{"formula": "Cu₂ZnSnS₄(100) (I-4) with a CuAlS₂(110) (I-42d) overlayer", "xc": "r2SCAN+rVV10", "work of separation (WoS) [J/m^2]": 0.642, "shortest nearest-neighbour distance across the interface [Å]": 2.14, "interface dipole barrier [eV]": 0.509}
{"formula": "P21/c NdPO4(010) on Fd-3m Si(110)", "xc": "r2SCAN+rVV10", "work of separation (WoS) [J/m^2]": 0.758, "shortest nearest-neighbour distance across the interface [Å]": 1.78, "interface dipole barrier [eV]": -0.903}
{"formula": "I4/mmm In(101) on P63/mmc K3Sb(10-10), fit 2", "xc": "r2SCAN+rVV10", "remark": "this method failed a lab check: work of separation", "work of separation (WoS) [J/m^2]": 0.799}
{"formula": "Pm-3m PaIr3(110) on Pm-3m MgAu(110)", "xc": "r2SCAN+rVV10", "work of separation (WoS) [J/m^2]": 3.33, "shortest nearest-neighbour distance across the interface [Å]": 2.56, "work function of PaIr₃ minus that of MgAu [eV]": 0.369}
{"formula": "AlN(10-10) (P6₃mc) with an AuZn(100) (Pm-3m) overlayer, fit 2", "xc": "r2SCAN+rVV10", "remark": "this method failed a lab check: work of separation", "work of separation (WoS) [J/m^2]": 2.30}
{"formula": "La₂Si₂O₇(011) (P2₁/c) with a CdF₂(110) (Fm-3m) overlayer", "xc": "r2SCAN+rVV10", "work of separation (WoS) [J/m^2]": 1.58, "shortest nearest-neighbour distance across the interface [Å]": 2.16, "interface dipole barrier [eV]": 1.79}
{"formula": "YFeO₃(110) (Pnma) with an Al₂O₃(01-12) (R-3c) overlayer", "xc": "r2SCAN+rVV10", "work of separation (WoS) [J/m^2]": 2.20, "shortest nearest-neighbour distance across the interface [Å]": 1.80, "interface dipole barrier [eV]": 1.65}
{"formula": "Pnma SrHfO3(010) on Cmcm Sr3Sn2O7(100)", "xc": "r2SCAN+rVV10", "work of separation (WoS) [J/m^2]": 2.86, "shortest nearest-neighbour distance across the interface [Å]": 2.07, "interface dipole barrier [eV]": 1.53}
{"formula": "CsPbF₃(100) (Pm-3m) with a KI(100) (Fm-3m) overlayer", "xc": "r2SCAN+rVV10", "work of separation (WoS) [J/m^2]": 0.364, "shortest nearest-neighbour distance across the interface [Å]": 2.72, "interface dipole barrier [eV]": 1.45}
{"formula": "Cu₂ZnGeTe₄(001) (I-4) with a LaOCl(001) (P4/nmm) overlayer", "xc": "r2SCAN+rVV10", "work of separation (WoS) [J/m^2]": 0.436, "shortest nearest-neighbour distance across the interface [Å]": 2.43, "interface dipole barrier [eV]": -0.00870}
{"formula": "HgCdTe₂(100) (P-4m2) [zincblende (110)] with a NaF(100) (Fm-3m) overlayer, fit 3", "xc": "r2SCAN+rVV10", "work of separation (WoS) [J/m^2]": 0.153, "shortest nearest-neighbour distance across the interface [Å]": 2.38, "interface dipole barrier [eV]": -1.39}
{"formula": "ScTaO₄(010) (P2/c) with a Mg₂SiO₄(010) (Pnma) overlayer", "xc": "r2SCAN+rVV10", "work of separation (WoS) [J/m^2]": 1.78, "shortest nearest-neighbour distance across the interface [Å]": 1.91, "interface dipole barrier [eV]": -0.103}